GGA-PBEsol predicts that WTi2ZrC4 (R3m) has a lowest optical phonon at the zone centre (negative if imaginary) of 102.2 cm⁻¹, a resistivity from phonons at 300 K (in the basal plane) of 42.92 μΩ cm, a resistivity from phonons at 300 K (along c) of 31.83 μΩ cm, an electron-phonon coupling constant λ of 0.763 and an electrons' mean free path at 300 K of 5.557 nm.
GGA-PBEsol gives Rb3Cl2Br (P-3m1, trigonal) a computed band gap of 4.44 eV.
PET-OMat-S (machine-learned potential) gives Cd3HgSe2Te2 (Cmm2, orthorhombic) a bulk modulus of 38 GPa.
r²SCAN-L predicts that TiW2Pt2Al3 (P4mm) has a volume of 15.3 Å³/atom.
HSE06 hybrid DFT predicts that K3YLu2Te6 (C2/m) has a bulk modulus of 30 GPa.
rVV10 gives LaRhNiGa2 (I-4m2) a volume of 18.9 Å³/atom.
vdW-DF2 gives InRhHf4 (P4/mmm, tetragonal) a density of states within about 0.2 eV of the Fermi level of 0.729 states/eV per atom.
SCAN+rVV10 predicts that Mg3PBr3 (Pm-3m, cubic) has a mean electron effective mass of 0.31 m_e.
EAM (force field) gives NiFeTi4 (P4/mmm, tetragonal) a bulk modulus of 122 GPa.
r2SCAN meta-GGA gives BiCu2LaO2Se2 (P4mm, tetragonal) a lowest optical phonon at the zone centre (negative if imaginary) of 42.86 cm⁻¹.
r2SCAN meta-GGA gives SnGeTiO6 (P312, trigonal) a mean electron effective mass of 0.96 m_e.
r²SCAN+SOC gives GaCuNi2 (P4/mmm, tetragonal) (+6.75% shear, axes [110] and [001]) a density of states within about 0.2 eV of the Fermi level of 0.326 states/eV per atom, an energy relative to the unstrained cell of 20.53 meV/atom and a shear stress of 8.534 GPa.
PET-MAD-S 1.6 (machine-learned potential) gives NiAs-type AlAs (P63/mmc, hexagonal) (ε_biax = +2.4% in the (0001) plane, all other strains zero) an energy relative to the unstrained cell of 12.85 meV/atom and a mean in-plane stress, positive in tension of 4.484 GPa.
HSE06+D3(BJ) gives Pt2Ta2HfS10 (C2/m, monoclinic) (-1.5% biaxial strain parallel to (100)) a volume of 18.5 Å³/atom.
r2SCAN meta-GGA predicts that AuCa2O2Br (R-3m, rhombohedral) has a lattice constant a of 3.810 Å, a lattice constant c of 28.59 Å, a density of 5.391 g/cm³ and a mean distance to the nearest neighbour of 2.283 Å.
r2SCAN meta-GGA predicts that SnHgPbMgTe4 (P2/m, monoclinic) has a volume of 30.6 Å³/atom.